Compound	System	Method	Remark	Result
reaction AlH2(Me-amd)* → AlH2* + Me-amd* on Al-terminated NiAl(100)	Me-amd: N,N'-dimethylacetamidinate	rev-vdW-DF2	this method puts whole depositions too far uphill	reaction energy (each species adsorbed separately) 0.18 eV
scission of surface-bound CHNC(CH3)NC into surface-bound CH3C(N)NC and CH on the Al/Ru termination of RuAl(110)	-	RPBE//rev-vdW-DF2	not checked against measurements	reaction energy (each species adsorbed separately) -0.18 eV
reaction Al(Me-amd)(CH3)* → Al(CH3)* + Me-amd* on Al/Cu-terminated η2-CuAl(001) (axes b < c < a)	Me-amd: N,N'-dimethylacetamidinate	rev-vdW-DF2	this method puts whole depositions too far uphill	reaction energy (each species adsorbed separately) 0.50 eV
step HI* + Cl* → HCl* + I* on Rh(111) with a preadsorbed Cl coverage of 6.0 nm⁻²	surface cell area 1.01 nm²	rev-vdW-DF2	not checked against measurements	reaction energy (each species adsorbed separately) -0.60 eV
reaction MoH2Cp2* + H* → MoHCp2* + H2* on Mo/N-terminated β-Mo2N(001)	-	r2SCAN+rVV10//rev-vdW-DF2	this method puts whole depositions too far uphill; an adsorbate's ring lies on the surface, and has nearly left its metal	reaction energy (each species adsorbed separately) 0.58 eV
reaction star-C4* → CCC* + C* on Al/Co-terminated CoAl(110)	star-C4: three bare carbon atoms around a fourth	optB88-vdW//rev-vdW-DF2	not checked against measurements; the program warned about an electronic state	reaction energy (each species adsorbed separately) -1.42 eV
non-crystalline SiO2 with 4.1 surface OH per nm²	reaction O-H* + O-Cu(dmap)* → (O)2Cu* + Hdmap (later ligand exchange; following O-H* + Cu(dmap)2 → O-Cu(dmap)* + Hdmap; the grafted Cu is bonded to one O of the surface; dmap = 1-dimethylamino-2-propoxo), 1.45 nm² surface cell	r2SCAN+rVV10	not checked against measurements; may be largely strain; one patch of a glass that a learned potential made	reaction energy (to the separated products) 2.58 eV; reaction energy (to the adsorbed products, before desorption) -0.26 eV; desorption energy of the gaseous product 2.83 eV
reaction ZrHCpCl2* + H* → ZrCpCl2* + H2* on Al-terminated D023-ZrAl3(110)	-	optB88-vdW//rev-vdW-DF2	this method puts whole depositions too far uphill	reaction energy (each species adsorbed separately) 0.70 eV
reaction iPr-dad* → CH3CH(CH3)NCHCHNC(CH3)CH3* + H* on Ni/Si-terminated NiSi(010) (axes b < a < c)	iPr-dad: 1,4-diisopropyl-1,4-diazabutadiene	rev-vdW-DF2	not checked against measurements	reaction energy (each species adsorbed separately) -0.18 eV
reaction Ir(acac)(CO)2* + O* → Ir(CH3C(O)CHC(CH2)O)(CO)2* + OH* on Ir(100)	acac: acetylacetonate	r2SCAN+rVV10//rev-vdW-DF2	this method puts whole depositions too far uphill	reaction energy (each species adsorbed separately) -1.08 eV
fluorinated α-Al2O3(0001), with 15.3 F per nm²	ligand transfer F* + Al(CH3)3 → CH3* + AlF(CH3)2, which hands CH3 to a top Al atom (originally bonded to 3 O and 3 F; already with 2 CH3 in place of as many F), 1.37 nm² cell	ωB97M-V//r2SCAN+rVV10	not checked against measurements; a surface atom is also pulled from its site; other bonds change too	reaction energy (from the separated reactants to the separated products) 1.58 eV; reaction energy (from the separated reactants to the adsorbed products, before desorption) 0.40 eV; desorption energy of the gaseous product 1.18 eV
reaction CH3OH* → CH3O* + H* on Ru(0001) precovered with 1.3 DMPD per nm²	1.59 nm² cell, dmpd: 2,4-dimethylpentadienyl	r2SCAN+rVV10//rev-vdW-DF2	not checked against measurements	reaction energy (each species adsorbed separately) -0.68 eV
Cl-terminated Si0.5Ge0.5(100)-(2×1) with one Cl per dimer atom	etch step (*Si)GeCl3 → *SiCl + GeCl2(g) (GeCl2 leaving; once the site has reacted with 2 Cl2), at the Ge that starts bonded to Cl at 2.18, Cl at 2.18, Cl at 2.20, Cl at 2.77 and Si at 2.53 Å, whose 2.18 Å bond breaks, whose 2.53 Å bond breaks, 1.22 nm² cell	rev-vdW-DF2//r2SCAN+rVV10	not checked against measurements; includes the strain of a crowded layer; may include the relief of strain in an etched pit; one random arrangement of the alloy; other bonds change too	reaction energy (to the adsorbed products, before desorption) -0.80 eV
La2O3 in the amorphous state	reaction La-O + HBr → La-Br + H-O of one molecule with one La-O bond, on average for 3 bonds taken as representative	r2SCAN+rVV10	this method missed its lab check on reaction energies; a learned potential made the glass; the search is unsure in glasses with a metal; at some sites the attacked bond doesn't fully break; at some sites it includes a lasting rearrangement of the glass	reaction energy (from the free gas and the empty glass, negative if favourable) -1.18 eV
OSG network (SiCOH) of composition Si30C10O55H30 with a third as many CH3 groups as silicon atoms	reaction Si-O + HBr → Si-Br + H-O of one molecule with one Si-O bond, on average for 3 bonds taken as representative	r2SCAN+rVV10	this method missed its lab check on reaction energies; the glass is a bond-switching model; at some sites the attacked bond doesn't fully break	reaction energy (from the free gas and the empty glass, negative if favourable) 1.20 eV
3C-SiC(001)-2×1 with H on all other surface sites	reaction SiH2Cl* + H* → SiH2* + HCl(g) (elimination from an adsorbed fragment; the group's Cl leaves with the other site's H, and its Si atom bonds to that site) at the two atoms of one dimer (Si-SiH2Cl and Si-H), 1.52 nm² surface cell	rev-vdW-DF2//r2SCAN+rVV10	not checked against measurements; other bonds change too	reaction energy (to the separated products) 2.49 eV; reaction energy (to the adsorbed products, before desorption) 2.28 eV; desorption energy of the gaseous product 0.21 eV
the reaction MeCpH* → (MeCp)* + H* on Hf/N-terminated HfN(100)	MeCpH: 1-methylcyclopentadiene	optB88-vdW//rev-vdW-DF2	not checked against measurements	reaction energy (each species adsorbed separately) -0.65 eV
reaction Pt(CH3)(cod)* → Pt(cod)* + CH3* on Pt(111)	cod: 1,5-cyclooctadiene	optB88-vdW//rev-vdW-DF2	this method puts whole depositions too far uphill	reaction energy (each species adsorbed separately) -0.84 eV
the reaction TaH2(NH3)Cp2* → TaH(NH3)Cp2* + H* on N-terminated ε-TaN(10-11)	-	r2SCAN+rVV10//rev-vdW-DF2	this method puts whole depositions too far uphill; an adsorbate's ring lies on the surface, and has nearly left its metal	reaction energy (each species adsorbed separately) -0.60 eV
reaction SiH3CH3* → CH3* + SiH3* on Co/Si-terminated CoSi(100) precovered with 6.8 CH3 per nm²	surface cell area 1.17 nm²	RPBE//rev-vdW-DF2	not checked against measurements; the layer rearranges into a higher form than its reference, and a lower one may exist	reaction energy (each species adsorbed separately) 0.74 eV
GeSe2 in the amorphous state	reaction Ge-Se + HCl → Ge-Cl + H-Se of one molecule with one Ge-Se bond, a single typical 2.35 Å bond between the attacked Ge (bound to 4 Se) and the leaving Se (bound to 2 Ge, bond angle 107°)	r2SCAN on r2SCAN+rVV10 geometries	the same calculation in r2SCAN+rVV10 missed its lab check on reaction energies; a learned potential made the glass	reaction energy (from the free gas and the empty glass, negative if favourable) 0.67 eV
reaction Cu(cod)* → Cu* + cod* on Al/Cu-terminated θ-CuAl2(101)	cod: 1,5-cyclooctadiene	optB88-vdW//rev-vdW-DF2	this method puts whole depositions too far uphill	reaction energy (each species adsorbed separately) -0.01 eV
hydroxylated rutile SnO2(110) at terminal and bridging OH coverages of 4.7 and 4.7 per nm²	reaction O-H* + InCp → O-In* + CpH (first ligand exchange), 1.29 nm² surface cell	RPBE//r2SCAN+rVV10	not checked against measurements; sensitive to the slab's thickness	reaction energy (from the separated reactants to the separated products) -0.22 eV; reaction energy (from the separated reactants to the adsorbed products, before desorption) -0.15 eV; desorption energy of the gaseous product -0.07 eV
Ge(100)-p(2×2) with tilted dimers and no adsorbates	reaction SiCl3* → SiCl2* + Cl* (further dissociation; following Si2Cl6 → SiCl3* + SiCl3*; the grafted Si is bonded to one Ge of the surface; SiCl3 = trichlorosilyl), 1.28 nm² surface cell	RPBE//r2SCAN+rVV10	not checked against measurements	reaction energy 0.26 eV; reaction energy (to the product, at the best site found) 0.07 eV